compound & symmetry & theory & result & experiment \\
\hline
cubic Li$_{3}$Bi & - & GW (G0W0 from r²SCAN) & calculated E$_{g}$ (direct) 1.93 eV; Z(VBM) 0.78; Z$_{CBM}$ 0.77; calculated electronic band gap E$_{g}$ with SOC included 0.64 eV; calculated minimum vertical band gap in the presence of SOC 1.39 eV & band gap = 0.7 eV (thermal gap) \\
CsRb2Ca2Br7 & I4/mmm & HSE06 & calculated energy gap 5.47 eV & - \\